{"compound": "ordered Hf0.5Zr0.5O2", "space_group": "Pmmn", "system": "+2.4% equibiaxial strain in (001), other strain components zero", "method": "PBE", "mean nearest-neighbor separation [Å]": 2.092, "d_min(Hf–first shell) [Å]": 2.088, "distance from hafnium to the furthest atom in its first coordination sphere [Å]": 2.088}
{"compound": "AlBNP", "space_group": "P3m1", "system": "on the lattice of AlBNAs", "method": "r²SCAN", "mean nearest-neighbor separation [Å]": 1.809, "average nearest-neighbor distance at the 3-coordinate P site [Å]": 2.024}
{"compound": "Cd3In2O6 (cadmium indium oxide)", "space_group": "Cm", "system": "cell parameters taken from Cd3Ga2O6", "method": "PBEsol", "mean nearest-neighbor separation [Å]": 2.070, "average first-shell bond length around the In site [Å]": 2.086}
{"compound": "Zn3InAlO6 (zinc indium aluminum oxide)", "space_group": "R3m", "system": "+1% equibiaxial strain in (0001), other strain components zero", "method": "r²SCAN", "mean nearest-neighbor separation [Å]": 1.962, "d_min(O–first shell) [Å]": 1.876, "distance from oxygen to the furthest atom in its first coordination sphere [Å]": 2.195}
{"compound": "intermetallic Li7Mg", "space_group": "P-6m2", "system": "+2.4% equibiaxial strain in (0001), other strain components zero", "method": "PBEsol", "remark": "doubtful: the k-mesh, or the interpolation on it, may be too coarse", "mean nearest-neighbor separation [Å]": 3.089, "d_min(Li–first shell) [Å]": 3.087, "distance from lithium to the furthest atom in its first coordination sphere [Å]": 3.131}
{"compound": "hafnium silicate", "space_group": "C2/m", "system": "cell parameters taken from HfTiO4", "method": "PBE", "mean nearest-neighbor separation [Å]": 1.892, "average nearest-neighbor distance at the 6-coordinate Si site [Å]": 1.899}
{"compound": "intermetallic CuIn4AuSn4", "space_group": "C2", "system": "+1.5% equibiaxial strain in (001), other strain components zero", "method": "PBEsol", "mean nearest-neighbor separation [Å]": 2.772, "d_min(Au–first shell) [Å]": 2.829, "distance from gold to the furthest atom in its first coordination sphere [Å]": 2.923}
{"compound": "ordered Zr0.5Ti0.5Ge2O6", "space_group": "C2", "system": "+1.2% [001]/[010] shear strain", "method": "PBE", "mean nearest-neighbor separation [Å]": 1.792, "distance from germanium to the furthest atom in its first coordination sphere [Å]": 1.806}
{"compound": "NbZr3O8 (niobium zirconium oxide)", "space_group": "P-4m2", "system": "-3% equibiaxial strain in (001), other strain components zero", "method": "PBEsol", "mean nearest-neighbor separation [Å]": 2.044, "d_min(O–first shell) [Å]": 2.020, "distance from oxygen to the furthest atom in its first coordination sphere [Å]": 2.592}
{"compound": "TiMo2S6 (titanium molybdenum sulfide)", "system": "free-standing 2D crystal, cell parameters taken from TiSn2S6", "method": "PBEsol", "mean nearest-neighbor separation [Å]": 2.425, "distance between the outermost atomic planes [Å]": 3.171, "average nearest-neighbor distance at the 6-coordinate Mo site [Å]": 2.480}
{"compound": "InAlO3 (indium aluminum oxide)", "space_group": "Cm", "system": "+1.6% equibiaxial strain in (010), other strain components zero", "method": "PBEsol", "mean nearest-neighbor separation [Å]": 1.914, "d_min(Al–first shell) [Å]": 1.800, "distance from aluminum to the furthest atom in its first coordination sphere [Å]": 2.056}
{"compound": "ScAlN2", "space_group": "P-6m2", "system": "on the lattice of InAlN2", "method": "PBEsol", "mean nearest-neighbor separation [Å]": 2.053, "average nearest-neighbor distance at the 5-coordinate Sc site [Å]": 2.151}
{"compound": "GeSb2Se2Te2", "system": "free-standing 2D crystal, in-plane uniaxial ε = +2%, ⊥ shortest lattice translation", "method": "rVV10", "mean nearest-neighbor separation [Å]": 2.904, "distance between the outermost atomic planes [Å]": 10.95, "d_min(Te–first shell) [Å]": 3.017, "distance from tellurium to the furthest atom in its first coordination sphere [Å]": 3.220, "resulting in-plane strain in the transverse direction [%]": -0.579}
{"compound": "Ge4SSe3", "space_group": "Pm", "system": "+3.6% uniaxial strain along [100], other dimensions held", "method": "rVV10", "mean nearest-neighbor separation [Å]": 2.572, "d_min(Se–first shell) [Å]": 2.621, "distance from selenium to the furthest atom in its first coordination sphere [Å]": 2.636}
{"compound": "Hf3SiNb2N6", "space_group": "P-3m1", "system": "+1.5% strain along [11-20], no Poisson relaxation", "method": "PBEsol", "mean nearest-neighbor separation [Å]": 2.135, "d_min(Si–first shell) [Å]": 2.019, "distance from silicon to the furthest atom in its first coordination sphere [Å]": 2.062}
{"compound": "tetragonal tungsten disilicide", "system": "-1.5% equibiaxial strain in (001), other strain components zero", "method": "PBEsol", "mean nearest-neighbor separation [Å]": 2.582, "d_min(W–first shell) [Å]": 2.582, "distance from tungsten to the furthest atom in its first coordination sphere [Å]": 2.611}